Simulation summary

## amorphous HfO2 with 6.7 OH per nm², H2O adsorbed on a full inhibitor layer of benzotriazole (bound by benzotriazole + OH* → C6H4N3* + H2O; 4.2 per nm²), 1.19 nm² cell, gas at 10 Pa
transition-state theory on rev-vdW-DF2//r²SCAN+rVV10 results
remark: r2SCAN+rVV10 missed its lab check on layers' densities and losses; one patch of a glass that a learned potential made
log10 of the equilibrium fractional coverage of the molecular (non-dissociated) precursor state at 250 °C, ignoring its reactions: -3.9

## methylated amorphous SiO2 (a model of SiOCH), with 2.8 Si-CH3 and 1.4 OH per nm², H2 adsorbed on a full inhibitor layer of (dimethylamino)dimethyl(octyl)silane (bound by SiMe2(nOct)(NMe2) + H* → SiC10H23* + C2H7N; 0.7 per nm²), 1.45 nm² cell, gas at 10 Pa
transition-state theory on optB88-vdW//r²SCAN+rVV10 results
remark: r2SCAN+rVV10 missed its lab check on layers' densities and losses; one patch of a glass that a learned potential made; the slab may have a lower form
log10 of the equilibrium fractional coverage of the molecular (non-dissociated) precursor state at 250 °C, ignoring its reactions: -7.4

## clean TiN(100), MoCl5 adsorbed on a full inhibitor layer of diethyl sulfide (bound by Et2S → C2H5S* + C2H5*; 2.2 per nm²), 10 Pa gas pressure, 1.78 nm² cell
transition-state theory on rev-vdW-DF2//r²SCAN+rVV10 results
remark: not checked against measurements; with estimated vibrations
log10 of the equilibrium fractional coverage of the molecular (non-dissociated) precursor state at 400 °C, ignoring its reactions: 0.0

## bare Cu(110), HfCl4 adsorbed on a full inhibitor layer of aniline (bound by aniline → C6H6N* + ½ H2; 3.7 per nm²), less one molecule per cell,, 1.08 nm² cell, gas at 10 Pa
transition-state theory on rev-vdW-DF2//r²SCAN+rVV10 results
remark: not checked against measurements; with estimated vibrations
log10 of the equilibrium fractional coverage of the molecular (non-dissociated) precursor state at 250 °C, ignoring its reactions: 0.0

## bare W(110), dimethylbis(methylcyclopentadienyl)hafnium adsorbed on a full inhibitor layer of acetylacetone (enol) (bound by Hacac → C5H7O2* + ½ H2; 2.7 per nm²), less one molecule per cell,, 1.48 nm² cell, gas at 10 Pa
transition-state theory on optB88-vdW//r²SCAN+rVV10 results
remark: not checked against measurements; with estimated vibrations
log10 of the equilibrium fractional coverage of the molecular (non-dissociated) precursor state at 250 °C, ignoring its reactions: -1.4

## Ru (0001), bare, triethylaluminium adsorbed on a full inhibitor layer of butanethiol (bound by BuSH → C4H9S* + ½ H2; 5.7 per nm²), less one molecule per cell,, 10 Pa gas pressure, 1.57 nm² cell
transition-state theory on rev-vdW-DF2//r²SCAN+rVV10 results
remark: not checked against measurements; with estimated vibrations
log10 of the equilibrium fractional coverage of the molecular (non-dissociated) precursor state at 250 °C, ignoring its reactions: -10.0